Computed values

[ωB97M(2)//PBE0-D3(BJ)] the gas-phase reaction As(NHtBu)3 → As(NH2)(NHtBu)2 + Me2C=CH2 (remark: not checked against measurements): ΔH‡_298K for a single step = 282.0 kJ mol⁻¹
[CCSD(T)//ωB97X-D3(BJ)] gas-phase proton-transfer reaction BBr3 + N2H4 → BBr2NHNH2 + HBr (remark: the same calculation in ωB97M-V missed its lab check on activation energies; its basis overbinds saddles with such heavy atoms, so the barrier is probably too low): ΔH‡(298 K) relative to separated reactants on the singlet surface = -16.1 kJ mol⁻¹
[ωB97M(2)//PBE0-D3(BJ)] gas-phase reaction AlMe2(StBu) → AlMe2(SH) + Me2C=CH2 (remark: not checked against measurements): ΔH‡_298K for a single step = 241.7 kJ mol⁻¹
[PBE0-D3(BJ)] gas-phase reaction WO2I2 + H2 → WO2HI + HI (remark: not checked against measurements): single-step enthalpy of the transition state relative to separated reactants at 298 K = 133.9 kJ mol⁻¹, S(TS) − ΣS(separated reactants) at 298 K and 1 bar, one step = -112 J/(mol K)
[ωB97M-V//ωB97X-D3(BJ)] gas-phase reaction MoO2Br2 + SiH(OSiH3)3 → MoH(O)2Br + SiBr(OSiH3)3, second reactant: a molecular model of a hydride; surface modeled: silica (remark: not checked against measurements): ΔH‡(298 K) relative to separated reactants on the singlet surface = 97.6 kJ mol⁻¹
[r2SCAN-D4//ωB97X-D3(BJ)] gas-phase abstraction Ru(dmpd)2 + H → Ru(CH3C(CH2)CHC(CH2)CH2)(dmpd) + H2, dmpd: 2,4-dimethylpentadienyl (remark: the same calculation in ωB97M-V missed its lab check on activation energies): ΔH‡(298 K) relative to separated reactants on the doublet surface = 0.7 kJ mol⁻¹
[CCSD(T)//PBE0-D3(BJ)] gas-phase reaction MgEt2 + H2O → MgEt(OH) + C2H6 (remark: not checked against measurements; the reactants first form a complex; the barrier from the reactants' complex may be much higher): single-step enthalpy of the transition state relative to separated reactants at 298 K = -36.3 kJ mol⁻¹
[CCSD(T)//PBE0-D3(BJ)] gas-phase reaction Te(NEtMe)2 + NH3 → Te(NH2)(NEtMe) + HNEtMe (remark: not checked against measurements; the barrier from the reactants' complex may be much higher): single-step enthalpy of the transition state relative to separated reactants at 298 K = 75.3 kJ mol⁻¹